DFT results

Formula, Space group, Case, Theory, Remark, Surface energy [J/m2]
BeTa₄B₃ (104), Pmm2, -, r2SCAN, -, 3.78
InCo₂Zr₂ (211), P4/mbm, -, r2SCAN, -, 1.88
Mg3Hg12RuS16, I-43m, (103) surface, r2SCAN, perhaps lowered by a distortion, 0.34
Sr2CeO4, Pbam, (110) surface, r2SCAN, -, 1.05
AuGeTe, Pca21, (010) surface, r2SCAN+rVV10, -, 0.37
Ca2Zn5Si, Cmcm, (010) surface, r2SCAN, -, 0.95
ordered Ag₂MgGe₀.₈₇₅Si₀.₁₂₅O₄ (100), I4̄, -, r2SCAN, perhaps lowered by a distortion, 1.09
BeHg₃Se₄ (102), I4̄2m, -, r2SCAN, -, 0.24
bismuth oxyselenide (103), I4/mmm, -, r2SCAN+rVV10, -, 0.68
YB6, Pm-3m, (100) surface, r2SCAN, -, 2.11
Y2Co7, R-3m, "(0001) surface, another cut", r2SCAN, -, 1.66
Ti2NbC3, Pnma, (010) surface, r2SCAN, -, 1.65
Sn₂Ba₃ (101), P4₃2₁2, -, r2SCAN+rVV10, -, 0.69
L12 TaRh3, Pm-3m, (211) surface, r2SCAN, -, 2.94
Nb₂Ti₃C₄ (203̄), C2/m, -, r2SCAN, -, 2.10
PtV₇ (310), Im3̄m, -, r2SCAN, -, 3.00